Calculated properties

zirconium orthogermanate (space group Cmmm) was studied in DFT (LDA), where its me* equals 0.37 m_e.

Within DFT-HSE06, calcium magnesium dioxide (space group Pmmn) ((001) in-plane biaxial strain of +2.4%) is found to have a calculated band gap of 5.6 eV.

Within SevenNet-0 (machine-learned potential), Al5P3BiSb (space group R3m) is found to have an elastic stiffness constant C44 of 15.14 GPa, a ν_VRH of 0.346, a longitudinal sound speed in the polycrystalline material of 4.880 km/s, a shear sound speed (polycrystalline) of 2.366 km/s and a Debye temperature from elastic constants of 273.2 K.

Within DFT-r2SCAN, Ti2WCu (space group Fm-3m) is found to have a room-temperature resistivity of 17 μΩ·cm.

K2AlInO4 (space group P2/m) was studied in r2SCAN+D3(BJ), where its lowest optical phonon frequency at Γ (imaginary shown as negative) equals 119.0 cm-1, its ε∞ (isotropic average) equals 3.329 and its polarization-averaged long-wavelength refractive index equals 1.825.

Ba3Ta2O8 (space group R-3m) was studied in DFT-PBEsol (remark: doubtful), where its harmonic average of the effective mass of holes over crystal directions equals 7.617 m_e.

Within DFT (LDA), MgTlInCl4 (space group Cm) (remark: doubtful: it includes the strain energy of another functional's geometry) is found to have a ΔE_mix vs. C2/m MgTl2Cl4 and C2/m MgIn2Cl4 of 1.184 meV atom⁻¹.

NaBaSF (space group P4/nmm) (+3.6% uniaxial strain along [001], other dimensions held) was studied in PBEsol+D3(BJ), where its calculated band gap equals 3.3 eV.

Within DFT-PBEsol, TaMn4Ru (space group F-43m) (+2% biaxial strain in the (111) plane, other dimensions held) is found to have a lowest optical phonon frequency at Γ (imaginary shown as negative) of 88.29 cm-1.

Within PET-OMAD-S+D3(BJ) (machine-learned potential), xenon(II) fluoride (space group I4/mmm) is found to have an atomic volume of 21 A^3/atom.

SnGeSi2O8 (space group Immm) was studied in DFT-r2SCAN, where its me* equals 0.33 m_e.

Within DFT-PBEsol, MoWAl (space group I4mm) is found to have an atomic volume of 15 A^3/atom.

Within PET-OMat-S (machine-learned potential), Mn2Co3In (space group Cmmm) is found to have a bulk modulus of 154 GPa.

Within DFT-PBEsol, Fe2Sb2O7 (space group C2/m) (remark: not the ground state) is found to have a ρ_calc of 5.125 g cm⁻³, a mean nearest-neighbor separation of 1.950 Å, a b lattice parameter of 8.656 Å, a c of 5.430 Å and an average of the 4 shortest interatomic distances from the Sb site of 1.954 Å.

Cs4RbAgO2Te (space group P4/mmm) was studied in GAM (remark: doubtful), where its static dielectric constant κ equals 10.

Nb2AsP (space group Imm2) was studied in SevenNet-0 (machine-learned potential) (remark: without LO-TO splitting), where its top zone-centre optical mode equals 321 cm-1.